DFT (r2SCAN) run on Rh10NiPt (space group I4/mmm) finished: formation energy = 0.0 eV per atom